Calculated properties

Task: estimate the PET-MAD-S 1.6+D3(BJ) (machine-learned potential) result for KClF2 (R-3m).
Answer: ΔHf -1.85 eV/atom

Q: What does r2SCAN meta-GGA give for RhCoNb6 (Pm-3)?
A: The ΔHf is -0.16 eV/atom.

Task: estimate the DFT-LDA result for MgHg3SeTe3 (Pmm2) (remark: doubtful: it includes the strain energy of another functional's geometry).
Answer: ΔHf -0.37 eV/atom

Task: estimate the PET-OMat-S (machine-learned potential) result for NiBa2P (R3m).
Answer: ΔHf -0.60 eV/atom

Task: estimate the MACE-MPA-0 (machine-learned potential) result for Ga2FeY8 (C2/m).
Answer: ΔHf -0.20 eV/atom

Q: What does DFT-LDA give for WMo3Mg4N8 (Imm2) (remark: doubtful: it includes the strain energy of another functional's geometry)?
A: The ΔHf is -1.53 eV/atom.

Task: estimate the GGA-PBEsol result for Ga2In2Ca (I4/mmm).
Answer: ΔHf -0.29 eV/atom

Task: estimate the PET-OMat-S (machine-learned potential) result for W3NbC4 (Fmm2).
Answer: ΔHf -0.20 eV/atom

Q: What does HSE06 hybrid DFT give for MgCuAgI4 (I-4)?
A: The ΔHf is -0.79 eV/atom.

Task: estimate the PET-OMat-S (machine-learned potential) result for WCo5Al4 (P4/mmm).
Answer: ΔHf -0.47 eV/atom

Task: estimate the WC result for Ba3As2Bi (P-62m) (remark: doubtful: it includes the strain energy of another functional's geometry).
Answer: ΔHf -1.00 eV/atom

Task: estimate the r2SCAN meta-GGA result for Ta8Pt (I4/mmm).
Answer: ΔHf -0.21 eV/atom